Simulation summary

We ran WC on cubic KCdF3 (Pm-3m) and found that its bulk modulus is 61 GPa.
When PbCuOS (Pmmm) is calculated with GGA-PBEsol, the energy of formation is -0.35 eV/atom.
When MgZnO2 (C2/m) (+2% uniaxial strain along [010]) is calculated with r²SCAN, the static permittivity is 16.7.
When ZrI4 (P-43m) (+2% biaxial strain in the (001) plane) is calculated with rev-vdW-DF2, the volume is 47.6 Å³/atom.
When Ti2CrCN2 (P-3m1) (under biaxial strain of -2.25% in the (11-20) plane, other dimensions fixed) is calculated with GGA-PBEsol, the density of states within about 0.2 eV of the Fermi level is 0.313 states/eV per atom, the spin polarisation near the Fermi level is -14.41 %, the largest spin moment on one atom is 2.113 μB, the energy relative to the unstrained cell is 21.16 meV/atom and the mean in-plane stress, positive in tension is -17.10 GPa.
We ran WC on NbSiCSn (R3m) (at a pressure of 3 GPa) and found that its density of states within about 0.2 eV of the Fermi level is 0.704 states/eV per atom.
We ran PW91 on HfLiTeSe (R3m) (at a pressure of 8 GPa) and found that its density of states within about 0.2 eV of the Fermi level is 0.379 states/eV per atom and its mean Fermi velocity is 5.505 10⁵ m/s.
When ordered Mg0.5Cd0.5S (P3m1) (uniaxial strain ∥ [1-100]: +1%, transverse dimensions constant) is calculated with GGA-PBE, the energy relative to the unstrained cell is 0.458 meV/atom and the uniaxial stress, positive in tension is 0.800 GPa.